First-principles data

rev-vdW-DF2 run on reaction Rh(C2H4)2(Cp)* → Rh(C2H4)(Cp)* + C2H4* on Rh(111) precovered with 1.3 (Cp) per nm², A = 1.57 nm² finished: length of the breaking Rh-C bond in the transition state = 3.37 Å, imaginary frequency of the transition state (magnitude, rigid slab) = 32 cm-1, net charge on the adsorbate at the saddle point (Bader partitioning) = -0.12 e, zero-point energy correction to the forward activation energy = -0.08 eV